First-principles data

compound & space group & system & functional & computed band gap [eV] \\
\hline
K2AcLaSe4 & P2/m & using the K2AcLaS4 cell parameters & HSE06 & 2.94 \\
CsRb2AuF4 & Imm2 & - & PBE0 & 3.51 \\
TaNiAl2 & P4/mmm & - & mBEEF & 0.00 \\
Na2SrSiO4 & I-42m & - & HISS & 6.67 \\
La2Zr2O7 & C2/m & - & HSE06 & 5.64 \\
SnPt3S8 & C2/m & - & DD-RSH-CAM+SOC & 1.47 \\
NbNi2 & Immm & +3.6% biaxial strain in the (001) plane & HSE06 & 0.00 \\
WN2 & Fd-3m & (001) in-plane biaxial strain of +2.4% & PBEsol & 0.57 \\